Simulation summary

Within r2SCAN+rVV10 shifted to the HSE06 gap, NaCeTeSe [R3m] is found to have a theoretical offset of the absorption onset above the band gap of 0.16 eV, a direct optical absorption onset E_onset at 10 μm⁻¹ of 3.83 eV, an absorption coefficient at 589 nm from direct transitions of 0.00 per μm and a maximum theoretical PV efficiency for a 0.5-micrometer-thick absorber (direct absorption only) of 8.5 %.
InTlICl [R3m] was studied in r2SCAN+rVV10 shifted to the HSE06 gap, where its theoretical offset of the absorption onset above the band gap equals 0.19 eV, its direct optical absorption onset E_onset at 10 μm⁻¹ equals 2.97 eV, its absorption coefficient at 589 nm from direct transitions equals 0.46 per μm and its maximum theoretical PV efficiency for a 0.5-micrometer-thick absorber (direct absorption only) equals 15.7 %.